{"compound": "aqueous [Pb(H3SiO4)(H2O)3]⁺ ion", "system": "distorted seesaw, singlet, ligand bound by 1 O, protonated at O ×3; ligand, in any protonation state: silicate", "method": "ωB97M-V/SMD//B3LYP-D4 with no outer waters", "IAO charge on Pb [e]": 1.35, "IAO charge on the H3SiO4 ligand [e]": -0.60, "average H2O ligand charge (IAO) [e]": 0.09, "maximum hydrogen IAO charge [e]": 0.426}
{"compound": "aqueous [Pb(HPO4)(H2O)3]", "system": "distorted pyramidal, with the ion at the apex, singlet, ligand bound by 1 phosphoryl O, protonated at phosphoryl O; ligand, in any protonation state: phosphate", "method": "ωB97M-V/SMD//B3LYP-D4 with no outer waters", "IAO charge on Pb [e]": 1.36, "IAO charge on the HPO4 ligand [e]": -1.51, "average H2O ligand charge (IAO) [e]": 0.05, "maximum hydrogen IAO charge [e]": 0.424}